Relaxed structures from a DFT study of the reaction N-SiH(NMe2)2* + N → N-SiH(NMe2)(NMeCH2)* + NH (hydrogen abstraction by a radical; following N-H* + SiH(NMe2)3 → N-SiH(NMe2)2* + HNMe2; the grafted Si is bonded to one NH of the surface) on β-Si3N4(0001) with 6.0 NH2 and 6.0 NH per nm²

They can include metastable forms, forms that only their symmetry keeps from distorting, and reference structures, such as a clean host or a free molecule. Many lattices were held, and may come from another functional. Learned potentials proposed many of the starting structures, and made any amorphous part.

A slab (4 C, 57 H, 71 N and 46 Si atoms), relaxed in r2SCAN+rVV10 with the first 60 atoms held:
178
Lattice="13.1581 0 0 -6.5791 11.3953 0 0 0 25" pbc="T T F"
H 10.907 0.976 6
H 6.859 1.361 6
H 1.971 1.461 6
H 4.328 4.775 6
H 0.28 5.159 6
H 8.55 5.26 6
H -2.251 8.573 6
H 6.859 8.958 6
H 1.971 9.058 6
H 4.546 1.866 6.36
H -0.657 2.727 6.36
H 9.269 3.005 6.359
H -2.033 5.664 6.36
H 5.922 6.525 6.36
H 2.689 6.803 6.359
H 4.546 9.463 6.36
H -0.657 10.323 6.36
H -3.89 10.602 6.359
N 8.772 0 7.197
Si 10.487 0.212 7.197
Si 7.731 1.379 7.197
Si 1.52 2.207 7.197
N -0.203 2.392 7.197
N 4.609 2.426 7.197
N 8.752 2.779 7.197
N 2.193 3.798 7.197
Si 3.908 4.011 7.197
Si 1.152 5.177 7.197
Si 8.099 6.006 7.197
N -1.97 6.225 7.197
N 6.376 6.191 7.197
N 2.173 6.577 7.197
N -4.386 7.597 7.197
Si -2.672 7.809 7.197
Si 7.731 8.975 7.197
Si 1.52 9.804 7.197
N -0.203 9.989 7.197
N 4.609 10.023 7.197
N -4.406 10.375 7.197
N 4.386 0 8.649
N 10.985 1.02 8.649
N 1.97 1.372 8.649
N 6.783 1.406 8.649
Si 5.059 1.591 8.649
Si -1.152 2.42 8.649
Si 9.251 3.586 8.649
N -2.193 3.799 8.649
N 4.406 4.818 8.649
N 0.203 5.205 8.649
N 8.549 5.171 8.649
Si -1.52 5.389 8.649
Si 5.427 6.218 8.649
Si 2.672 7.384 8.649
N 4.386 7.597 8.649
N -2.173 8.617 8.649
N 1.97 8.969 8.649
N 6.782 9.003 8.649
Si 5.059 9.188 8.649
Si -1.152 10.017 8.649
Si -3.908 11.183 8.649
Si 10.492 0.2 10.102
Si 7.739 1.388 10.101
Si 1.505 2.208 10.101
N -0.22 2.392 10.095
N 4.616 2.414 10.093
N 8.761 2.791 10.094
N 2.192 3.799 10.132
Si 3.914 3.998 10.1
Si 1.159 5.189 10.102
Si 8.086 6.007 10.101
N -1.961 6.211 10.095
N 6.361 6.189 10.094
N 2.183 6.59 10.094
N -4.386 7.597 10.13
Si -2.665 7.797 10.101
Si 7.738 8.988 10.1
Si 1.505 9.801 10.106
N -0.219 9.988 10.094
N 4.617 10.009 10.095
N -4.401 10.39 10.093
N 2.193 11.392 10.131
N 4.382 0.002 11.639
N 10.99 1.001 11.557
N 1.949 1.377 11.555
N 6.793 1.421 11.552
Si 5.076 1.586 11.553
Si -1.164 2.407 11.558
Si 9.247 3.6 11.555
N -2.192 3.799 11.649
N 4.413 4.799 11.555
N 0.217 5.222 11.557
N 8.534 5.175 11.554
Si -1.504 5.386 11.557
Si 5.42 6.204 11.555
Si 2.671 7.399 11.554
N -2.17 8.602 11.552
N 1.945 8.967 11.567
N 6.795 9.019 11.555
Si 5.076 9.184 11.556
Si -1.167 10.008 11.552
Si -3.914 11.201 11.553
N 4.389 7.596 11.651
N -0.159 2.418 12.94
N 4.567 2.447 12.937
N 8.75 2.725 12.935
N 6.426 6.218 12.937
N -2.01 6.256 12.938
N 2.2 6.509 12.942
N -0.169 10.025 12.933
N 4.556 10.049 12.937
N -4.403 10.325 12.936
Si 10.467 0.228 13.02
Si 7.718 1.364 13.017
Si 1.535 2.206 13.02
Si 3.9 4.016 13.015
Si 1.147 5.156 13.018
Si 8.122 6.008 13.017
Si -2.677 7.828 13.017
Si 7.729 8.961 13.014
Si 1.521 9.812 13.028
N 8.765 0 13.168
N 2.195 3.795 13.181
N -4.383 7.599 13.178
H 4.155 1.813 13.624
H 9.505 2.677 13.621
H -0.502 3.092 13.627
H -2.427 5.625 13.625
H 2.996 6.385 13.574
H 6.093 6.907 13.613
H 4.158 9.418 13.63
H -3.64 10.275 13.612
H -0.523 10.68 13.63
H 1.895 7.93 14.255
N 10.898 1.122 14.432
N 6.729 1.29 14.43
N 2.101 1.375 14.426
N 4.337 4.932 14.414
N 0.148 5.099 14.426
N 8.685 5.176 14.422
N -2.256 8.736 14.424
N 1.99 8.935 14.441
N 6.725 8.891 14.418
H 5.317 5.145 14.546
H 1.791 0.421 14.556
H 11.877 1.325 14.584
H 6.076 2.044 14.594
H 8.377 4.223 14.557
H -0.513 5.853 14.558
H -1.279 8.91 14.631
H 6.068 9.647 14.56
H 10.441 0.805 15.278
H 7.238 1.037 15.268
H 2.028 1.909 15.282
H 3.899 4.63 15.275
H 0.648 4.894 15.281
H 8.631 5.71 15.28
H -2.758 8.449 15.254
H 7.214 8.663 15.274
H 4.181 7.938 15.409
Si 1.774 9.364 16.083
H 1.96 10.842 16.197
C 4.169 7.97 16.499
H -1.202 7.543 16.69
H 0.491 7.029 16.798
H 4.985 8.632 16.833
N 0.226 9.105 16.795
H -1.644 10.096 16.824
H 4.401 6.958 16.864
N 2.879 8.405 16.992
H -0.232 11.135 17.039
C -0.227 7.776 17.144
C -0.644 10.153 17.28
H -0.336 7.66 18.235
C 2.819 8.397 18.441
H -0.773 10.094 18.374
H 2.968 7.381 18.832
H 1.847 8.755 18.786
H 3.597 9.037 18.889

A slab (4 C, 57 H, 71 N and 46 Si atoms), relaxed in r2SCAN+rVV10 with the first 60 atoms held:
178
Lattice="13.1581 0 0 -6.5791 11.3953 0 0 0 27.5" pbc="T T F"
H 10.907 0.976 6
H 6.859 1.361 6
H 1.971 1.461 6
H 4.328 4.775 6
H 0.28 5.159 6
H 8.55 5.26 6
H -2.251 8.573 6
H 6.859 8.958 6
H 1.971 9.058 6
H 4.546 1.866 6.36
H -0.657 2.727 6.36
H 9.269 3.005 6.359
H -2.033 5.664 6.36
H 5.922 6.525 6.36
H 2.689 6.803 6.359
H 4.546 9.463 6.36
H -0.657 10.323 6.36
H -3.89 10.602 6.359
N 8.772 0 7.197
Si 10.487 0.212 7.197
Si 7.731 1.379 7.197
Si 1.52 2.207 7.197
N -0.203 2.392 7.197
N 4.609 2.426 7.197
N 8.752 2.779 7.197
N 2.193 3.798 7.197
Si 3.908 4.011 7.197
Si 1.152 5.177 7.197
Si 8.099 6.006 7.197
N -1.97 6.225 7.197
N 6.376 6.191 7.197
N 2.173 6.577 7.197
N -4.386 7.597 7.197
Si -2.672 7.809 7.197
Si 7.731 8.975 7.197
Si 1.52 9.804 7.197
N -0.203 9.989 7.197
N 4.609 10.023 7.197
N -4.406 10.375 7.197
N 4.386 0 8.649
N 10.985 1.02 8.649
N 1.97 1.372 8.649
N 6.783 1.406 8.649
Si 5.059 1.591 8.649
Si -1.152 2.42 8.649
Si 9.251 3.586 8.649
N -2.193 3.799 8.649
N 4.406 4.818 8.649
N 0.203 5.205 8.649
N 8.549 5.171 8.649
Si -1.52 5.389 8.649
Si 5.427 6.218 8.649
Si 2.672 7.384 8.649
N 4.386 7.597 8.649
N -2.173 8.617 8.649
N 1.97 8.969 8.649
N 6.782 9.003 8.649
Si 5.059 9.188 8.649
Si -1.152 10.017 8.649
Si -3.908 11.183 8.649
Si 10.492 0.2 10.102
Si 7.739 1.389 10.101
Si 1.505 2.208 10.101
N -0.22 2.392 10.095
N 4.616 2.413 10.093
N 8.761 2.791 10.094
N 2.193 3.799 10.132
Si 3.914 3.998 10.1
Si 1.159 5.189 10.101
Si 8.086 6.007 10.101
N -1.961 6.211 10.094
N 6.361 6.19 10.094
N 2.183 6.59 10.094
N -4.386 7.597 10.13
Si -2.665 7.797 10.101
Si 7.738 8.987 10.1
Si 1.505 9.802 10.106
N -0.219 9.988 10.094
N 4.617 10.009 10.095
N -4.4 10.39 10.093
N 2.193 11.392 10.131
N 4.383 0.001 11.64
N 10.99 1.001 11.556
N 1.95 1.376 11.555
N 6.793 1.421 11.551
Si 5.076 1.585 11.553
Si -1.164 2.407 11.558
Si 9.247 3.601 11.556
N -2.192 3.799 11.649
N 4.413 4.799 11.555
N 0.217 5.222 11.557
N 8.534 5.175 11.554
Si -1.504 5.386 11.557
Si 5.42 6.204 11.556
Si 2.67 7.398 11.554
N -2.169 8.601 11.552
N 1.946 8.966 11.566
N 6.795 9.018 11.554
Si 5.076 9.184 11.556
Si -1.166 10.008 11.554
Si -3.913 11.2 11.553
N 4.389 7.596 11.651
N -0.159 2.417 12.94
N 4.567 2.447 12.938
N 8.75 2.725 12.935
N 6.426 6.218 12.937
N -2.01 6.255 12.938
N 2.198 6.509 12.942
N -0.167 10.023 12.934
N 4.558 10.05 12.937
N -4.403 10.324 12.935
Si 10.468 0.229 13.019
Si 7.718 1.364 13.016
Si 1.536 2.205 13.019
Si 3.9 4.016 13.014
Si 1.146 5.155 13.017
Si 8.122 6.008 13.017
Si -2.676 7.827 13.017
Si 7.729 8.961 13.013
Si 1.524 9.812 13.028
N 8.766 0 13.166
N 2.195 3.795 13.179
N -4.383 7.598 13.176
H 4.155 1.814 13.624
H 9.505 2.678 13.621
H -0.502 3.09 13.627
H -2.427 5.624 13.625
H 2.994 6.385 13.575
H 6.093 6.907 13.614
H 4.159 9.42 13.63
H -3.64 10.274 13.613
H -0.522 10.678 13.632
H 1.898 7.929 14.251
N 10.897 1.123 14.431
N 6.73 1.29 14.429
N 2.102 1.374 14.425
N 4.336 4.932 14.414
N 0.147 5.096 14.425
N 8.685 5.177 14.423
N -2.254 8.733 14.426
N 1.997 8.933 14.439
N 6.727 8.89 14.418
H 5.316 5.145 14.546
H 1.793 0.419 14.552
H 11.876 1.324 14.586
H 6.077 2.045 14.591
H 8.377 4.223 14.558
H -0.512 5.852 14.559
H -1.276 8.904 14.63
H 6.07 9.646 14.562
H 10.439 0.806 15.277
H 7.241 1.043 15.267
H 2.03 1.905 15.282
H 3.898 4.629 15.274
H 0.649 4.891 15.28
H 8.632 5.711 15.28
H -2.753 8.442 15.257
H 7.216 8.66 15.274
H 4.187 7.92 15.399
Si 1.791 9.361 16.082
H 1.984 10.837 16.196
C 4.179 7.949 16.489
H -1.181 7.544 16.721
H 0.512 7.03 16.834
H 5.004 8.602 16.821
N 0.247 9.107 16.802
H -1.623 10.102 16.808
H 4.401 6.935 16.85
N 2.897 8.399 16.988
H -0.209 11.14 17.017
C -0.206 7.783 17.171
C -0.625 10.162 17.268
H -0.313 7.682 18.264
C 2.846 8.396 18.437
H -0.758 10.119 18.361
H 2.989 7.379 18.83
H 1.878 8.762 18.787
H 3.631 9.03 18.878

A slab (4 C, 57 H, 72 N and 46 Si atoms, net moment 3 μB), relaxed in r2SCAN+rVV10 with the first 60 atoms held:
179
Lattice="13.1581 0 0 -6.5791 11.3953 0 0 0 27.5" pbc="T T F"
H 10.907 0.976 6
H 6.859 1.361 6
H 1.971 1.461 6
H 4.328 4.775 6
H 0.28 5.159 6
H 8.55 5.26 6
H -2.251 8.573 6
H 6.859 8.958 6
H 1.971 9.058 6
H 4.546 1.866 6.36
H -0.657 2.727 6.36
H 9.268 3.005 6.359
H -2.033 5.664 6.36
H 5.922 6.525 6.36
H 2.69 6.803 6.359
H 4.546 9.463 6.36
H -0.657 10.323 6.36
H -3.89 10.602 6.359
N 8.772 0 7.197
Si 10.487 0.212 7.197
Si 7.731 1.378 7.197
Si 1.52 2.207 7.197
N -0.203 2.392 7.197
N 4.609 2.426 7.197
N 8.752 2.779 7.197
N 2.193 3.798 7.197
Si 3.908 4.011 7.197
Si 1.152 5.177 7.197
Si 8.099 6.006 7.197
N -1.97 6.225 7.197
N 6.376 6.19 7.197
N 2.173 6.577 7.197
N -4.386 7.597 7.197
Si -2.672 7.809 7.197
Si 7.731 8.975 7.197
Si 1.52 9.804 7.197
N -0.203 9.989 7.197
N 4.609 10.023 7.197
N -4.406 10.375 7.197
N 4.386 0 8.649
N 10.985 1.02 8.649
N 1.97 1.372 8.649
N 6.782 1.406 8.649
Si 5.059 1.591 8.649
Si -1.152 2.42 8.649
Si 9.251 3.586 8.649
N -2.193 3.798 8.649
N 4.406 4.818 8.649
N 0.203 5.205 8.649
N 8.549 5.171 8.649
Si -1.52 5.39 8.649
Si 5.427 6.218 8.649
Si 2.672 7.384 8.649
N 4.386 7.597 8.649
N -2.173 8.617 8.649
N 1.97 8.969 8.649
N 6.782 9.003 8.649
Si 5.059 9.188 8.649
Si -1.152 10.017 8.649
Si -3.908 11.183 8.649
Si 10.492 0.2 10.102
Si 7.739 1.389 10.101
Si 1.504 2.209 10.102
N -0.22 2.392 10.096
N 4.616 2.414 10.093
N 8.761 2.791 10.094
N 2.192 3.799 10.132
Si 3.913 3.998 10.1
Si 1.159 5.189 10.102
Si 8.086 6.007 10.101
N -1.962 6.211 10.095
N 6.361 6.19 10.094
N 2.183 6.59 10.095
N -4.387 7.598 10.13
Si -2.666 7.797 10.101
Si 7.738 8.988 10.1
Si 1.505 9.802 10.106
N -0.219 9.988 10.094
N 4.616 10.009 10.096
N -4.402 10.391 10.093
N 2.193 11.392 10.132
N 4.381 0.003 11.64
N 10.989 1.001 11.558
N 1.95 1.378 11.555
N 6.793 1.421 11.552
Si 5.075 1.587 11.553
Si -1.163 2.407 11.559
Si 9.247 3.6 11.556
N 4.413 4.8 11.554
N 0.217 5.223 11.557
N 8.535 5.175 11.554
Si -1.504 5.387 11.558
Si 5.42 6.204 11.556
Si 2.67 7.397 11.556
N -2.171 8.603 11.551
N 1.944 8.966 11.567
N 6.794 9.019 11.554
Si 5.075 9.183 11.556
Si -1.169 10.009 11.552
Si -3.915 11.202 11.553
N -2.192 3.799 11.651
N 4.388 7.595 11.652
N -0.158 2.416 12.941
N 4.568 2.449 12.938
N 8.75 2.724 12.936
N 6.428 6.22 12.936
N -2.012 6.259 12.939
N 2.196 6.511 12.946
N -0.171 10.025 12.933
N 4.555 10.048 12.937
N -4.405 10.327 12.935
Si 10.467 0.228 13.02
Si 7.717 1.363 13.017
Si 1.537 2.207 13.021
Si 3.901 4.018 13.015
Si 1.145 5.155 13.019
Si 8.123 6.01 13.016
Si -2.677 7.832 13.017
Si 7.729 8.963 13.012
Si 1.518 9.811 13.026
N 2.196 3.796 13.179
N -4.383 7.6 13.176
N 2.185 11.393 13.169
H 4.155 1.816 13.624
H 9.505 2.676 13.622
H -0.499 3.092 13.627
H -2.433 5.628 13.623
H 2.993 6.384 13.578
H 6.092 6.904 13.615
H 4.158 9.417 13.631
H -3.642 10.278 13.613
H -0.525 10.681 13.63
H 1.89 7.924 14.255
N 10.897 1.12 14.433
N 6.728 1.288 14.43
N 2.106 1.38 14.427
N 4.344 4.934 14.41
N 0.138 5.087 14.42
N 8.686 5.178 14.422
N -2.261 8.743 14.423
N 1.977 8.93 14.443
N 6.727 8.894 14.419
H 5.325 5.141 14.544
H -0.531 5.834 14.549
H 1.794 0.429 14.568
H 11.875 1.328 14.585
H 6.073 2.041 14.594
H 8.378 4.225 14.556
H -1.287 8.922 14.636
H 6.075 9.656 14.558
H 10.439 0.808 15.279
H 7.235 1.037 15.269
H 2.051 1.921 15.28
H 3.893 4.657 15.272
H 0.633 4.877 15.278
H 8.633 5.712 15.279
H -2.769 8.461 15.251
H 7.22 8.672 15.274
H 4.219 7.997 15.413
Si 1.77 9.373 16.077
H 2.003 10.842 16.202
C 4.223 8.118 16.496
H 0.303 7.061 16.592
N 2.349 5.773 16.778
H -1.329 7.714 16.801
H 4.944 8.912 16.757
N 0.223 9.147 16.796
H 4.594 7.181 16.935
N 2.891 8.413 16.99
H -1.586 10.223 16.973
C -0.28 7.826 17.111
H -0.114 11.181 17.18
C -0.566 10.208 17.384
H -0.231 7.611 18.191
C 2.845 8.461 18.44
H -0.647 10.094 18.478
H 1.84 8.719 18.78
H 3.547 9.206 18.848
H 3.114 7.485 18.866

A slab (4 C, 57 H, 72 N and 46 Si atoms, net moment 3 μB), relaxed in r2SCAN+rVV10 with the first 60 atoms held:
179
Lattice="13.1581 0 0 -6.5791 11.3953 0 0 0 27.5" pbc="T T F"
H 10.907 0.976 6
H 6.859 1.361 6
H 1.971 1.461 6
H 4.328 4.775 6
H 0.28 5.159 6
H 8.55 5.26 6
H -2.251 8.573 6
H 6.859 8.958 6
H 1.971 9.058 6
H 4.546 1.866 6.36
H -0.657 2.727 6.36
H 9.268 3.005 6.359
H -2.033 5.664 6.36
H 5.922 6.525 6.36
H 2.69 6.803 6.359
H 4.546 9.463 6.36
H -0.657 10.323 6.36
H -3.89 10.602 6.359
N 8.772 0 7.197
Si 10.487 0.212 7.197
Si 7.731 1.378 7.197
Si 1.52 2.207 7.197
N -0.203 2.392 7.197
N 4.609 2.426 7.197
N 8.752 2.779 7.197
N 2.193 3.798 7.197
Si 3.908 4.011 7.197
Si 1.152 5.177 7.197
Si 8.099 6.006 7.197
N -1.97 6.225 7.197
N 6.376 6.19 7.197
N 2.173 6.577 7.197
N -4.386 7.597 7.197
Si -2.672 7.809 7.197
Si 7.731 8.975 7.197
Si 1.52 9.804 7.197
N -0.203 9.989 7.197
N 4.609 10.023 7.197
N -4.406 10.375 7.197
N 4.386 0 8.649
N 10.985 1.02 8.649
N 1.97 1.372 8.649
N 6.782 1.406 8.649
Si 5.059 1.591 8.649
Si -1.152 2.42 8.649
Si 9.251 3.586 8.649
N -2.193 3.798 8.649
N 4.406 4.818 8.649
N 0.203 5.205 8.649
N 8.549 5.171 8.649
Si -1.52 5.39 8.649
Si 5.427 6.218 8.649
Si 2.672 7.384 8.649
N 4.386 7.597 8.649
N -2.173 8.617 8.649
N 1.97 8.969 8.649
N 6.782 9.003 8.649
Si 5.059 9.188 8.649
Si -1.152 10.017 8.649
Si -3.908 11.183 8.649
Si 10.492 0.201 10.103
Si 7.739 1.389 10.102
Si 1.505 2.209 10.101
N -0.22 2.392 10.096
N 4.617 2.414 10.094
N 8.761 2.791 10.095
N 2.192 3.799 10.128
Si 3.913 3.998 10.1
Si 1.158 5.188 10.101
Si 8.086 6.007 10.101
N -1.963 6.211 10.095
N 6.361 6.19 10.095
N 2.183 6.589 10.094
N -4.386 7.598 10.13
Si -2.665 7.797 10.1
Si 7.738 8.988 10.1
Si 1.505 9.802 10.104
N -0.219 9.988 10.094
N 4.616 10.009 10.095
N -4.401 10.39 10.093
N 2.193 11.392 10.132
N 4.382 0.003 11.641
N 10.989 1.003 11.557
N 1.951 1.377 11.554
N 6.794 1.42 11.554
Si 5.076 1.587 11.555
Si -1.163 2.408 11.56
Si 9.247 3.602 11.557
N 4.412 4.799 11.554
N 0.216 5.224 11.556
N 8.534 5.176 11.555
Si -1.504 5.389 11.559
Si 5.419 6.202 11.557
Si 2.67 7.396 11.554
N -2.17 8.603 11.551
N 1.946 8.966 11.563
N 6.794 9.017 11.554
Si 5.075 9.183 11.555
Si -1.168 10.009 11.553
Si -3.914 11.202 11.553
N -2.192 3.8 11.651
N 4.389 7.595 11.653
N -0.158 2.414 12.942
N 4.573 2.45 12.941
N 8.75 2.726 12.938
N 6.425 6.213 12.939
N -2.01 6.26 12.941
N 2.196 6.51 12.944
N -0.167 10.025 12.933
N 4.558 10.052 12.935
N -4.408 10.328 12.935
Si 10.47 0.231 13.02
Si 7.718 1.365 13.019
Si 1.538 2.206 13.019
Si 3.9 4.016 13.015
Si 1.144 5.152 13.018
Si 8.121 6.008 13.018
Si -2.68 7.832 13.016
Si 7.728 8.963 13.011
Si 1.523 9.815 13.018
N 8.767 0 13.172
N 2.196 3.795 13.162
N -4.385 7.6 13.176
H 4.156 1.818 13.626
H 9.506 2.679 13.623
H -0.494 3.093 13.627
H -2.429 5.629 13.625
H 2.998 6.371 13.568
H 6.085 6.889 13.624
H 4.161 9.421 13.628
H -3.648 10.284 13.616
H -0.517 10.687 13.627
H 1.907 7.916 14.208
N 10.9 1.123 14.432
N 6.731 1.286 14.434
N 2.11 1.39 14.43
N 4.316 4.929 14.42
N 0.152 5.075 14.425
N 8.687 5.18 14.424
N -2.264 8.75 14.418
N 1.998 8.92 14.421
N 6.728 8.898 14.421
H 1.793 0.443 14.587
H 11.876 1.339 14.583
H 6.07 2.034 14.594
H 8.378 4.227 14.563
H 5.292 5.121 14.596
H -0.522 5.815 14.565
H -1.289 8.93 14.623
H 6.086 9.668 14.561
H 10.444 0.814 15.281
H 7.241 1.047 15.274
H 2.067 1.945 15.275
H 3.812 4.671 15.26
H 0.662 4.861 15.275
H 8.638 5.716 15.28
H 4.211 7.976 15.304
H -2.767 8.471 15.25
H 7.233 8.685 15.272
Si 1.797 9.321 16.06
H 2.055 10.774 16.251
C 4.217 7.909 16.39
H 0.413 6.983 16.522
H -1.244 7.584 16.62
H 4.436 6.868 16.659
H 5.029 8.539 16.778
N 0.266 9.058 16.785
N 2.931 8.313 16.94
H -1.562 10.105 16.939
C -0.228 7.717 17.018
N 2.198 5.151 17.07
H -0.109 11.073 17.217
C -0.555 10.09 17.381
H 2.321 5.946 17.747
H -0.254 7.471 18.092
C 2.77 8.061 18.288
H -0.665 9.943 18.467
H 1.89 8.457 18.777
H 3.651 7.825 18.876

A slab (4 C, 56 H, 71 N and 46 Si atoms, net moment 1 μB), relaxed in r2SCAN+rVV10 with the first 60 atoms held:
177
Lattice="13.1581 0 0 -6.5791 11.3953 0 0 0 27.5" pbc="T T F"
H 10.907 0.976 6
H 6.859 1.361 6
H 1.971 1.461 6
H 4.328 4.775 6
H 0.28 5.159 6
H 8.55 5.26 6
H -2.251 8.573 6
H 6.859 8.958 6
H 1.971 9.058 6
H 4.546 1.866 6.36
H -0.657 2.727 6.36
H 9.269 3.005 6.359
H -2.033 5.664 6.36
H 5.922 6.525 6.36
H 2.689 6.803 6.359
H 4.546 9.463 6.36
H -0.657 10.323 6.36
H -3.89 10.602 6.359
N 8.772 0 7.197
Si 10.487 0.212 7.197
Si 7.731 1.379 7.197
Si 1.52 2.207 7.197
N -0.203 2.392 7.197
N 4.609 2.426 7.197
N 8.752 2.779 7.197
N 2.193 3.798 7.197
Si 3.908 4.011 7.197
Si 1.152 5.177 7.197
Si 8.099 6.006 7.197
N -1.97 6.225 7.197
N 6.376 6.191 7.197
N 2.173 6.577 7.197
N -4.386 7.597 7.197
Si -2.672 7.809 7.197
Si 7.731 8.975 7.197
Si 1.52 9.804 7.197
N -0.203 9.989 7.197
N 4.609 10.023 7.197
N -4.406 10.375 7.197
N 4.386 0 8.649
N 10.985 1.02 8.649
N 1.97 1.372 8.649
N 6.783 1.406 8.649
Si 5.059 1.591 8.649
Si -1.152 2.42 8.649
Si 9.251 3.586 8.649
N -2.193 3.799 8.649
N 4.406 4.818 8.649
N 0.203 5.205 8.649
N 8.549 5.171 8.649
Si -1.52 5.389 8.649
Si 5.427 6.218 8.649
Si 2.672 7.384 8.649
N 4.386 7.597 8.649
N -2.173 8.617 8.649
N 1.97 8.969 8.649
N 6.782 9.003 8.649
Si 5.059 9.188 8.649
Si -1.152 10.017 8.649
Si -3.908 11.183 8.649
Si 10.492 0.2 10.102
Si 7.739 1.389 10.101
Si 1.505 2.208 10.101
N -0.22 2.392 10.095
N 4.616 2.413 10.093
N 8.762 2.791 10.093
N 2.192 3.799 10.131
Si 3.913 3.998 10.1
Si 1.159 5.189 10.101
Si 8.086 6.007 10.101
N -1.961 6.211 10.094
N 6.361 6.19 10.094
N 2.183 6.59 10.094
N -4.386 7.597 10.13
Si -2.664 7.797 10.101
Si 7.739 8.987 10.1
Si 1.505 9.802 10.104
N -0.219 9.988 10.094
N 4.616 10.009 10.095
N -4.401 10.39 10.093
N 2.193 11.393 10.13
N 4.382 0.001 11.64
N 10.991 1.001 11.556
N 1.949 1.377 11.555
N 6.794 1.423 11.552
Si 5.076 1.585 11.553
Si -1.163 2.407 11.557
Si 9.248 3.602 11.554
N -2.191 3.799 11.647
N 4.412 4.799 11.554
N 0.217 5.223 11.557
N 8.534 5.175 11.553
Si -1.504 5.387 11.557
Si 5.42 6.204 11.555
Si 2.67 7.399 11.554
N -2.169 8.6 11.554
N 1.945 8.967 11.564
N 6.794 9.017 11.554
Si 5.076 9.184 11.555
Si -1.168 10.007 11.554
Si -3.914 11.2 11.553
N 4.389 7.596 11.651
N -0.159 2.417 12.94
N 4.566 2.447 12.937
N 8.754 2.727 12.934
N 6.425 6.216 12.938
N -2.012 6.255 12.939
N 2.198 6.511 12.943
N -0.167 10.028 12.935
N 4.558 10.051 12.936
N -4.405 10.325 12.935
Si 10.47 0.23 13.02
Si 7.72 1.368 13.016
Si 1.536 2.205 13.02
Si 3.9 4.015 13.012
Si 1.146 5.155 13.017
Si 8.121 6.007 13.017
Si -2.679 7.827 13.02
Si 7.728 8.961 13.013
Si 1.524 9.817 13.022
N 8.767 0.003 13.166
N 2.195 3.795 13.178
N -4.385 7.597 13.175
H 4.152 1.813 13.622
H 9.508 2.681 13.621
H -0.502 3.089 13.628
H -2.429 5.623 13.624
H 2.995 6.384 13.574
H 6.092 6.905 13.615
H 4.166 9.42 13.632
H -3.64 10.27 13.61
H -0.516 10.693 13.627
H 1.892 7.932 14.249
N 10.9 1.122 14.433
N 6.732 1.301 14.428
N 2.104 1.376 14.425
N 4.336 4.93 14.413
N 0.146 5.097 14.424
N 8.684 5.177 14.423
N -2.263 8.736 14.42
N 1.997 8.936 14.434
N 6.725 8.889 14.418
H 5.317 5.139 14.545
H 1.803 0.42 14.558
H 11.877 1.323 14.59
H 6.073 2.052 14.581
H 8.375 4.225 14.564
H -0.517 5.85 14.552
H -1.303 8.978 14.62
H 6.074 9.649 14.566
H 10.435 0.813 15.278
H 7.241 1.065 15.271
H 2.046 1.908 15.283
H 3.905 4.608 15.27
H 0.644 4.894 15.281
H 8.64 5.715 15.279
H -2.77 8.513 15.265
H 7.215 8.656 15.272
H 4.167 7.862 15.414
Si 1.821 9.387 16.068
H 1.933 10.868 16.168
C 4.169 7.905 16.504
H -0.983 7.378 16.626
H 5.06 8.469 16.824
N 0.275 9.069 16.815
H -0.463 11.066 16.769
H 4.282 6.876 16.877
H 0.725 7.032 16.976
N 2.948 8.499 17.004
C -0.646 10.058 17.111
C -0.101 7.716 17.187
H -1.614 9.77 17.498
H -0.332 7.657 18.259
C 2.908 8.568 18.452
H 2.001 9.076 18.789
H 2.917 7.563 18.898
H 3.774 9.114 18.853
